DFT results

Task: estimate the DFT-r2SCAN result for an O atom (bonded to 3 In and 1 Ga; 3.30 Å from the defect) at interstitial H (charge -1; as a hydroxyl; nearest metals Zn at 2.2 Å, Ga at 2.4 Å, Ga at 2.6 Å, In at 2.7 Å and Ga at 3.1 Å) in InGaZnO₄ in the amorphous phase (remark: such values missed their lab check; a learned potential made the glass; the structure isn't a minimum in HSE06; metals trap two of the electrons, and in HSE06 such forms are almost never as stable as charge +1; includes a lasting rearrangement of the glass).
Answer: ¹⁷O C_Q 2.43 MHz and asymmetry parameter η of the electric field gradient tensor 0.63

Q: What does transition-state theory on optB88-vdW//r2SCAN+rVV10 give for the reaction MoO2Cl2 → MoO2Cl2* (between the inhibitors) at a full inhibitor layer of benzotriazole (bound by benzotriazole → C6H4N3* + ½ H2; 5.0 per nm²), less one molecule per cell, on bare TiN(100) slab (at a gas pressure of 10 Pa, in a 1.78 nm² simulation cell) (remark: not checked against measurements; from a constrained structure, not a true saddle; its electronic state is in doubt; the top may be a constrained point on the way into the layer; with estimated vibrations)?
A: The log10 of the site-normalized net reaction rate in s⁻¹ at 250 °C, with competing channels neglected is -8.1, the log10 of the site-normalized net reaction rate in s⁻¹ at 400 °C, with competing channels neglected is -6.7 and the log10 of the site-normalized net reaction rate in s⁻¹ at 550 °C, with competing channels neglected is -5.7.

Q: What does ωB97M-V/SMD//B3LYP-D4 give for the reaction of the F⁻ anion with the silicon nitride model compound Si(NH₂)₂(OH)-N(SiH₃)₂ to break the Si–N bond under aqueous conditions (plus 3 explicit H2O, etchant conc. 1 M, proceeding associatively) (remark: this method missed its lab check)?
A: The ΔG_RC relative to isolated reactants (T = 25 °C) is 16.5 kJ mol⁻¹, the Gibbs free energy change at 25 °C from the separated reactants to transition state 1 (Si-F bond-forming step) is 46.4 kJ mol⁻¹, the Gibbs free energy of the intermediate (adduct) relative to the separated reactants at 25 °C is 35.6 kJ mol⁻¹, the Gibbs free energy of TS2 (Si–N bond cleavage) relative to the separated reactants at 25 °C is 86.6 kJ mol⁻¹ and the G(product complex) − G(separated reactants) at 25 °C is 10.5 kJ mol⁻¹.

Task: estimate the DFT-HSE06 result for the Hᵢ–N_P pair in zinc-blende indium phosphide (F-43m) (most favourable atomic arrangement for each defect charge).
Answer: relaxation volume in charge state 0 -6.3 Å³, slope of the defect formation energy versus biaxial strain in the (001) plane (tensile positive) for charge state 0 25 meV/%, minimum ∂E_form/∂ε over orientations, uniaxial tension along [110] with lateral relaxation, charge state 0 -23 meV/% and dE_f/dε for uniaxial stress ∥ [110] (ε > 0 in tension, q = 0, max. over orientations) 48 meV/%

Task: estimate the DFT-HSE06 result for Ca and Hf co-doped wurtzite AlN (12.5% and 12.5% of cation sites, respectively) (cell and ions relaxed to zero stress, single Al₃₆Ca₆Hf₆N₄₈ SQS cell).
Answer: open-circuit longitudinal sound velocity along the c axis 7.94 km/s

Task: estimate the r2SCAN+rVV10 result for a single Ru adatom on Ru(0001) with Ti in a quarter of its top layer (remark: the added element's arrangement is assumed).
Answer: nearest Ru neighbor distance at the minimum-energy binding site 2.37 Å, adatom height at the lowest-energy site, relative to the outermost atom of the clean surface 1.63 Å, Bader charge at the most stable site -0.18 e and magnitude of the Hirshfeld atomic spin population N↑ − N↓ of the adatom at the minimum-energy site 0.74 μB

Q: What does optB88-vdW//rev-vdW-DF2 give for F–H bond scission in adsorbed HF to give adatoms on oxygen-precovered Rh(111) (11.9 O atoms/nm²) (periodic surface cell of 1.01 square nanometres) (remark: not checked against measurements)?
A: The reaction energy for separately adsorbed reactants and products is 0.73 eV.

Q: What does DFT-HSE06 give for Osᵢ in diamond cubic silicon (charge -1, spin 1/2, about D2d symmetry, nucleus: Os with 10 Si at 2.46 to 2.71 Å, part of the defect and with the most spin)?
A: The site spin magnetisation (Voronoi-cell integration) is 0.485 electrons, the PAW-sphere s spin population of the atom is 0.028 electrons, the p-orbital spin population in the atom's PAW sphere is 0.003 electrons, the N_d↑ − N_d↓ in the atom's PAW sphere is 0.461 electrons and the f-orbital spin population in the atom's PAW sphere is -0.001 electrons.

Q: What does transition-state theory on HSE06-D3(BJ)//r2SCAN+rVV10 give for the reaction O-H* + Mo(PhEt)2 → O-Mo(PhEt)(PhEt·H)* (Mo(PhEt)2 = bis(ethylbenzene)molybdenum) at a full inhibitor layer of aniline (bound by aniline + OH* → C6H6N* + H2O; 4.5 per nm²) on amorphous Al₂O₃ surface with an OH density of 7.2 nm⁻² (at a gas pressure of 10 Pa, in a 1.11 nm² simulation cell) (remark: not checked against measurements; a structure isn't fully relaxed; a surface atom is drawn up, over an unknown barrier; crowded by its periodic images; from a constrained structure, not a true saddle; one patch of a glass that a learned potential made; the final products' energy is unknown; the slab has a lower form; with estimated vibrations)?
A: The log10 of the site-normalized net reaction rate in s⁻¹ at 150 °C, with competing channels neglected is -109.8, the log10 of the site-normalized net reaction rate in s⁻¹ at 250 °C, with competing channels neglected is -89.3 and the log10 of the site-normalized net reaction rate in s⁻¹ at 350 °C, with competing channels neglected is -75.3.

Q: What does optB86b-vdW give for a parallel bilayer of HfS2 on GaS in AbbA AbC stacking (site letters run upward, cations lowercase and anions uppercase, layers constrained to equal in-plane lattice constants) (remark: not checked against measurements)?
A: The electrostatic potential of the top vacuum region relative to the bottom one is -130.2 mV.

Task: estimate the rev-vdW-DF2//r2SCAN+rVV10 result for the reaction N-H* + MoO2(acac)2 → N-MoO2(acac)* + Hacac (MoO2(acac)2 = bis(acetylacetonato)dioxomolybdenum) on amorphous Si₃N₄ with surface densities of 4.3 NH₂ and 4.3 NH per nm² (2.33 nm² periodic slab model) (remark: not checked against measurements; its edge-sharing tetrahedra may be unusually reactive; one patch of a glass that a learned potential made; the slab has a lower form).
Answer: reaction energy with the products still adsorbed, referenced to the separated reactants -0.67 eV, reaction energy to the fully separated products, referenced to the separated reactants -0.05 eV and desorption energy of the gaseous by-product 0.62 eV

Task: estimate the DFT-r2SCAN result for hcp Ru(0001) capped with a thin melt-quenched RuO₂ layer (41×10¹⁸ atoms/m² layer, arithmetic mean of 2 samples, lateral supercell area 101 Å²) (remark: not checked against measurements; a learned potential made the layer).
Answer: k∥-conserving fraction of electron reflection 0.35 and R_inter (fraction of electrons reflected into another band) 0.51